{"compound": "YBi(AsO4)2", "space_group": "I-4m2", "system": "electrons in the conduction band", "method": "r²SCAN+SOC", "thermoelectric power (TEP) at 900 K with doping of 1e+18 per cubic centimetre [μV K⁻¹]": -676, "thermoelectric power (TEP) at 900 K with doping of 1e+19 per cubic centimetre [μV K⁻¹]": -478, "thermoelectric power (TEP) at 900 K with doping of 1e+20 per cubic centimetre [μV K⁻¹]": -283, "thermoelectric power (TEP) at 900 K with doping of 1e+21 per cubic centimetre [μV K⁻¹]": -112}